DFT results

Compound & Space group & System & Method & Remark & Result \\
\hline
aqueous Si(OSiH$_3$)$_2$F-OSiH$_3$ + H$_2$F$_3$⁻ reaction (Si–O cleavage, SiO$_2$ cluster model) & - & explicit solvation by 3 further H2O, 1 mol dm⁻³ etchant, associative mechanism as an alternative to the lowest route found & ωB97M-V/SMD//B3LYP-D4 & this method missed its lab check & Gibbs energy of activation at 25 °C taken as the largest increase from the reactants or any preceding minimum 48.3 kJ/mol \\
wurtzite aluminium nitride & - & scandium–hydrogen complex (Sc$_{Al}$–H$_{i}$), charge -1, Cs symmetry, local vibrational mode: the highest of 3, mainly a stretch of Sc-H & r²SCAN & - & KE(defect H)/KE(mode) 0.98; vibration angle of the defect's H atom with respect to the c-axis 82 ° \\
antiparallel bilayer of MoS2 in AbA BaB stacking & - & stacking notation starts at the bottom, capitals mark anions & rev-vdW-DF2 & not checked against measurements & interlayer shear mode of rigid layers 22.1 cm-1; rigid-layer breathing mode frequency 38.4 cm-1 \\
bare Mo(110) slab & - & reaction AlEt3 → AlEt2* + Et* (AlEt3 = triethylaluminium), at a gas pressure of 10 Pa, in a 1.12 nm² simulation cell & transition-state theory on rev-vdW-DF2//r2SCAN+rVV10 & this method missed its lab check on sticking probabilities & log₁₀ of the net reaction rate per surface site (s⁻¹) at 150 °C, side reactions ignored 4.4; log₁₀ of the net reaction rate per surface site (s⁻¹) at 250 °C, side reactions ignored 4.3; log₁₀ of the net reaction rate per surface site (s⁻¹) at 350 °C, side reactions ignored 4.1; log₁₀ of the net reaction rate per surface site (s⁻¹) at 450 °C, side reactions ignored 3.7 \\
Si(111):H with one H per top Si & - & etch step (*Si)2SiCl2 + Cl(g) → (*Si)SiCl3 + *Si• (Cl• breaking the Si-Si back bond; once the site has reacted with 1 HCl), 1.15 nm² surface cell & RPBE//r2SCAN+rVV10 & not checked against measurements; the path was followed in a higher electronic state; without the halogen atom's spin-orbit coupling & product energy with respect to the separated reactants -1.41 eV \\
isolated neutral Be–S atom pair & - & zero of energy at infinitely separated atoms, lowest electronic state obtained & scalar-relativistic ωB97M-V & not checked against measurements & energy relative to the separated atoms at R = 0.3 Å 731.0 eV; energy relative to the separated atoms at R = 0.35 Å 515.7 eV; energy relative to the separated atoms at R = 0.4 Å 369.8 eV; energy relative to the separated atoms at R = 0.45 Å 269.7 eV; energy relative to the separated atoms at R = 0.5 Å 200.4 eV; energy relative to the separated atoms at R = 0.6 Å 117.2 eV \\
HNEtMe adsorbed on bare α-Al2O3(0001) & - & molecular adsorption, coverage 0.73 nm⁻² & r2SCAN+rVV10 & - & E$_{slab}$+ads − E$_{slab}$ − E$_{ads}$,free -2.27 eV \\
surface reaction CH$_3$C(CH$_3$)C(CH$_3$)CH$_3$_ads → CH$_3$C(CH$_2$)C(CH$_3$)CH$_3$_ads + H_ads on single-crystal Ru(10$\bar{1}$1) & - & - & harmonic transition-state theory on optB88-vdW//rev-vdW-DF2 & the same calculation in rev-vdW-DF2 missed its lab check on barriers & log10 of the forward rate constant in s⁻¹ at 200 °C 9.5; log10 of the forward rate constant in s⁻¹ at 300 °C 10.0; log10 of the forward rate constant in s⁻¹ at 400 °C 10.3; log10 of the backward rate constant in site⁻¹ s⁻¹ at 300 °C and unit coverages 4.8; base-10 logarithm of the reactive sticking coefficient at 300 °C 0.0 \\
Pca2₁ HfO$_2$ with Gd on 6.25% and Ta on 6.25% of the cation sites & - & zero pressure, one Hf$_{28}$Gd$_2$Ta$_2$O$_{64}$ SQS & GGA-PBEsol & not checked against measurements & mean electronic dielectric constant 5.18 \\
gas-phase electron-impact dissociative ionization Sb(CF$_3$)Cl$_2$ + e⁻ → Cl⁺ + Sb(CF$_3$)Cl + 2e⁻ & - & - & r2SCAN-D4//ωB97X-D3(BJ) & not checked against measurements & thermodynamic threshold (T = 0 K) 16.39 eV \\
Si$_4$O$_5$N$_2$ layer on the (001) surface of silicon & - & Si atom (bonded to 3 O at 1.61 to 1.64 Å and 1 N at 1.78 Å; 0.6 Å into the amorphous Si4O5N2 from the interface) in a stack & r2SCAN ΔSCF on HSE06 geometries & atoms' shifts narrowly missed their lab check; one small model of the interface; the frozen core made Si's shifts 12% too large in test molecules; includes this model's interface dipole & Si 2p core-level shift with respect to the mean binding energy in the silicon interior 3.47 eV \\
α-quartz silicon dioxide & #154 & yttrium dopant on a silicon site (Y$_{Si}$), energetically preferred configuration in each charge state & HSE & the supercell may bias an open shell's anisotropy; not checked against measurements & algebraically smallest eigenvalue of P$_{ij}$, the elastic dipole tensor, in the 0 charge state (positive if the crystal expands) -3.6 eV; intermediate principal elastic dipole component, charge 0 (sign convention: positive = expansive) 2.7 eV; maximum eigenvalue of the elastic dipole tensor P$_{ij}$ for q = 0 (positive = expansive) 13.1 eV \\
O vacancy in Ti$_3$AlC(001)/a-HfO$_2$/Ti$_3$AlC(001) & - & in a-HfO$_2$, 3.6 Å from the outermost atomic plane of the electrode at interface 2, coordinated by 3 Hf, 7.2×10¹³ cm⁻² & HSE & one site in one model; includes a false magnetism of the electrode & electron transfer to the electrode from the defect (QTAIM/Bader), number of electrons 0.09; shortest cross-vacancy Hf-Hf distance 3.25 Å \\
Mg$_3$TiNi$_2$ & #227 & r2SCAN-optimized geometry & LAK + Boltzmann transport with a constant mean free path & not checked against measurements & transverse orbital magnetoresistance ratio averaged over three axes for field times mean free path of 100 T nm 1.5 %; transverse orbital magnetoresistance ratio averaged over three axes for field times mean free path of 1000 T nm 42 %; orbital LMR at B × MFP = 100 T nm (mean of three axes) 0.65 %; orbital LMR at B × MFP = 1000 T nm (mean of three axes) 18 % \\
amorphous InGaZnO4 & - & O atom (bonded to 1 In and 3 Ga; 3.05 Å from the defect) at an O vacancy holding one H (charge -1; as H on metal; the missing O was bonded to 2 Ga and 1 Zn; nearest metals Zn at 1.6 Å, Ga at 1.8 Å, Ga at 1.9 Å, Zn at 3.2 Å and In at 3.3 Å) & HSE06 on r2SCAN geometries & such values missed their lab check; a learned potential made the glass; it may ionize in a larger cell; metals trap two of the electrons, and in HSE06 such forms are almost never as stable as charge +1 & ¹⁷O QCC (C_Q) 3.22 MHz \\
SiI3CH3 adsorbed on Mo/Si-terminated tetragonal MoSi2(110) & - & - & optB88-vdW//rev-vdW-DF2 & the same calculation in rev-vdW-DF2 missed its lab check & chemisorption or physisorption energy (negative if bound) -2.94 eV; formation energy (gas-phase reference states: CH$_4$, SiH$_4$, HI, H$_2$) -4.94 eV \\
Hf$_{0.5}$Zr$_{0.5}$O$_2$ in the tetragonal P42/nmc structure with La replacing 6.25% of the cations, charge-balanced by vacancies on 1.56% of the O sites & - & polar-phase (111) in-plane lattice, ε$_∥$ = -3%, this phase in its lowest-energy epitaxial orientation, single quasirandom Hf$_{15}$Zr$_{15}$La$_2$O$_{63}$ supercell & r²SCAN & the same calculation in r2SCAN+rVV10 missed its lab check; the tetragonal cell is distorted, and is tetragonal only on average & relative energy with respect to the ferroelectric Pca2_1 film -56.2 meV per formula unit \\
zirconium mononitride & #225 & copper diffusion via vacancies, substitutional on the Zr site, paired with a Zr vacancy, chemical potentials limited by the elemental phases or spontaneous vacancy formation, competing compounds neglected & PBEsol on r2SCAN geometries & the same calculation in r2SCAN missed its lab check; diffusion in real samples may be far faster & Zr-rich activation energy for diffusion via equilibrium vacancies 5.90 eV; N-rich activation energy for diffusion via equilibrium vacancies 2.93 eV \\
4H-carborundum & - & interstitial iron atom (Fe$_{i}$), 4H polytype, charge -1, spin 1/2, about C1 symmetry, nucleus: Si with 4 C at 1.87 to 1.95 Å and 1 Fe at 2.25 Å, 2.25 Å from the atom with the most spin & PBEsol on HSE06 geometries & - & atomic spin population (Voronoi partitioning) 0.004 electrons \\
graphite(0001) & - & one impact of a neutral 5 eV Ar atom, incident at 60° from the normal, on a line that passes 1.74 Å from C at the top and 1.03 Å from C at the top, slab at 0 K & r2SCAN molecular dynamics & not checked against measurements; one trajectory, not a mean & substrate broken-bond count (final state) 0.00 \\
the gas-phase reaction Si(nPr)(OMe)3 + H2O → Si(OH)(OMe)3 + C3H8 & - & - & transition-state theory on ωB97M(2)//PBE0-D3(BJ) & not checked against measurements; the barrier from the reactants' complex may be much higher & log10 of the pseudo-first-order rate constant in s⁻¹ at 100 Pa of co-reactant and 200 °C -18.2; log10 of the pseudo-first-order rate constant in s⁻¹ at 100 Pa of co-reactant and 300 °C -14.8; log10 of the pseudo-first-order rate constant in s⁻¹ at 100 Pa of co-reactant and 400 °C -12.4 \\
ZrF$_4$($\bar{1}$11) in the β phase & - & ligand transfer F* + SiCl4 → Cl* + SiFCl3, which hands Cl to a top Zr atom (originally bonded to 6 F), 1.80 nm² surface cell & r2SCAN+rVV10 & not checked against measurements & E$_{ads}$ of the reactant prior to reaction (more negative = stronger binding) -0.55 eV; overall reaction energy, separated reactants to separated products -0.27 eV; energy of reaction from the isolated reactants to the adsorbed products, without desorption -0.68 eV; energy of the desorbed gaseous product relative to its adsorbed state 0.41 eV \\
wurtzite Ga$_{0.75}$Sc$_{0.25}$N containing 4.17 at.% lanthanum relative to total cations & - & fully relaxed, single Ga$_{34}$Sc$_{12}$La$_2$N$_{48}$ SQS, single domain & r²SCAN & not checked against measurements & C11 276 GPa; C12 134 GPa; C13 114 GPa; C33 249 GPa; C44 74 GPa \\
hydrolytic cleavage of the silicon–oxygen bond of the SiO$_2$ model compound Si(OH)$_3$-OSiH$_3$ facilitated by aqueous NH$_3$ & - & 3 extra explicit H2O, [etchant] = 1 M, associative pathway & PBE0-D3(BJ)/SMD//B3LYP-D4 & this method missed its lab check; the change with temperature is unreliable & lg(k/s⁻¹) per bond from Eyring theory at 80 °C and c(etchant) = 1 mol/L 2.4 \\
surface reaction Ir(CH$_2$CHCH$_2$)$_3$(ads) + O(ads) → Ir(CH$_2$CHCH$_2$)$_2$(CH$_2$CCH$_2$)(ads) + OH(ads) on Ir(211) & - & - & harmonic transition-state theory on r2SCAN+rVV10//rev-vdW-DF2 & the same calculation in rev-vdW-DF2 missed its lab check on barriers; a much lower path may exist & log₁₀(k$_1$/s⁻¹), forward step, per site with θ = 1 for each adsorbed reactant, T = 200 °C -15.1; log₁₀(k$_1$/s⁻¹), forward step, per site with θ = 1 for each adsorbed reactant, T = 300 °C -10.2; log₁₀(k$_1$/s⁻¹), forward step, per site with θ = 1 for each adsorbed reactant, T = 400 °C -6.7; log10 of the backward rate constant in site⁻¹ s⁻¹ at 300 °C and unit coverages -15.5 \\
the reaction cyclo[CH2CH2CH2CHCH]* → cyclo[CH2CH2CHCHCH]* + H* on Al/Ni-terminated NiAl(110) & - & - & r2SCAN+rVV10//rev-vdW-DF2 & the same calculation in rev-vdW-DF2 missed its lab check & barrier height from the adsorbed reactant to the transition state 1.08 eV; energy of the activated complex relative to the reactant in the gas phase 0.50 eV \\
bond scission in adsorbed C$_2$H$_4$ to give 2 CH$_2$* on Cu(111) & - & - & harmonic transition-state theory on optB88-vdW//rev-vdW-DF2 & the same calculation in rev-vdW-DF2 missed its lab check on barriers; the saddle has no imaginary mode on a rigid slab & log10 of the forward rate constant in s⁻¹ at 200 °C -6.2; log10 of the forward rate constant in s⁻¹ at 300 °C -3.0; log10 of the forward rate constant in s⁻¹ at 400 °C -0.6; log10 of the backward rate constant in site⁻¹ s⁻¹ at 300 °C and unit coverages 11.5; base-10 logarithm of the reactive sticking coefficient at 300 °C -15.2 \\
tantalum monoarsenide & #109 & freestanding 1.17 nm (001) film, Ta-terminated upper face, dissimilar lower face, 8 atomic layers & r²SCAN & a lower magnetic state may have been missed; magnetic here, unlike the bulk, perhaps spuriously & N(E$_F$) 0.308 states/(eV atom) \\
scission of AlCl₂I* into AlCl₂* and I* on γ-TiAl(110) terminated by Al & - & - & rev-vdW-DF2 & the saddle is mainly another motion than the bond's breaking & aluminum-iodine distance in the activated complex (bond being broken) 2.85 Å; ν‡ (magnitude of the imaginary frequency, fixed slab) 17 cm-1; net QTAIM charge on the adsorbate in the transition state -1.24 e; ΔE$_{ZPE}$‡ for the forward reaction -0.01 eV \\
free-standing (111) slab of monoclinic (P21/c) Hf$_{0.5}$Zr$_{0.5}$O$_2$ with 5 cation layers & - & Hf and Zr ordered in alternating planes, 2 × (O → 2 F) per face per 49 Å² surface cell & one-shot HSE06 on r2SCAN+rVV10 orbitals and geometries & not checked against measurements; the k-mesh can miss a band edge & EA (bulk band edge, higher-vacuum-level surface) 3.80 eV; electron affinity E$_{vac}$ − E$_C$ (bulk E$_C$, lower of the two faces' vacuum levels) 3.75 eV \\
clean TiN(100) versus amorphous SiO$_2$ with a surface OH density of 4.1 per nm² & - & initial uptake of (1-ethyl-1,4-cyclohexadiene)(ethylbenzene)ruthenium after the inhibitor pyridine (100 Pa; a full layer wherever it stays), partial pressure of the precursor: 10 Pa & transition-state theory on r2SCAN+rVV10 (no better than guessing on published processes) & this method missed its lab check on sticking probabilities; first steps on ideal surfaces, not a film's selectivity; one patch of a glass that a learned potential made; the limits are for a further step that takes 1 s or no time; the reference surface relaxed to a lower form; the slab has a lower form; this approach missed its lab check on selectivity; uptake on SiO2 is rough; uptake on TiN(100) may be too low & lower limit of lg(r_TiN(100)/r_SiO$_2$) at 150 °C -71.8; lower limit of lg(r_TiN(100)/r_SiO$_2$) at 250 °C -58.9; lower limit of lg(r_TiN(100)/r_SiO$_2$) at 350 °C -49.5; upper bound on log10(r_TiN(100)/r_SiO$_2$) at 150 °C -67.4; upper bound on log10(r_TiN(100)/r_SiO$_2$) at 250 °C -51.7; upper bound on log10(r_TiN(100)/r_SiO$_2$) at 350 °C -41.9 \\
an isolated pair of neutral S and Sb atoms & - & lowest electronic state found, classical scattering by the repulsive part of the potential, by centre-of-mass energy & scalar-relativistic r2SCAN & not checked against measurements & momentum-transport cross section for collisions at 100 eV 4.32 Å²; momentum-transport cross section for collisions at 300 eV 2.56 Å²; momentum-transport cross section for collisions at 1000 eV 1.33 Å²; momentum-transport cross section for collisions at 3000 eV 0.638 Å² \\